Simulation summary

Within transition-state theory on r2SCAN+rVV10, the reaction Si-O + H2O → Si-OH + H-O of one molecule with one Si-O bond in ordinary-density a-SiO2 constructed with a bond-switching algorithm (breaking one 1.62 Å bond, chosen for its low saddle-point energy, between an attacked Si with 4 O ligands and a leaving O linking 2 Si at an angle of 122°) (remark: not checked against measurements; the glass is a bond-switching model; the attacked bond doesn't fully break; no tunnelling or back reaction) is found to have a common logarithm of the preexponential factor A in s⁻¹ (T = 900 °C, zero-point contribution included) of 13.4.
The reaction Si-C + H2O → Si-OH + H-C of one molecule with one Si-C bond in H-free amorphous silicon oxycarbide with 9 at.% C (Si42C10O64 model) (at a representative 1.89 Å Si–C bond, with the attacked Si coordinated by 3 O and 1 C, and the leaving C by 4 Si at 107°, 114° and 117° to that bond) was studied in transition-state theory on r2SCAN+rVV10 (remark: not checked against measurements; the glass is a bond-switching model; no tunnelling or back reaction), where its common logarithm of the preexponential factor A in s⁻¹ (T = 900 °C, zero-point contribution included) equals 12.8.
The reaction Si-O + H2O → Si-OH + H-O of one molecule with one Si-O bond in methyl-terminated OSG (SiCOH) with Me/Si = 1.0 (Si22C22O33H66 cell) (single site chosen for a low-energy TS and product: bond length 1.65 Å, Si under attack bound to 3 O and 1 C, departing O bound to 2 Si with a bond angle of 128°) was studied in transition-state theory on r2SCAN+rVV10 (remark: not checked against measurements; the glass is a bond-switching model; no tunnelling or back reaction), where its common logarithm of the preexponential factor A in s⁻¹ (T = 900 °C, zero-point contribution included) equals 11.9.
The reaction B-O + H2O → B-OH + H-O of one molecule with one B-O bond in BPSG dielectric containing three boron and two phosphorus atoms per 14 silicon atoms (represented by Si28B6P4O75) (local environment of one typical 1.37 Å bond: 3 O around the attacked B, 1 B and 1 Si around the departing O, with a 138° bond angle at the latter) was studied in transition-state theory on r2SCAN+rVV10 (remark: not checked against measurements; the glass is a bond-switching model; no tunnelling or back reaction), where its common logarithm of the preexponential factor A in s⁻¹ (T = 900 °C, zero-point contribution included) equals 12.4.